formula & case & method & remark & solution energy (from the free gas, negative if bound) [eV] \\
\hline
amorphous Na2Si2O5 & one H2 molecule, at one cell's lowest site, centred 2.38 Å from the nearest atom of the undisturbed glass, closest contact H to O 2.15 Å & PBE0-D3(BJ) on r2SCAN+rVV10 geometries & not checked against measurements; a learned potential made the glass & -0.19 \\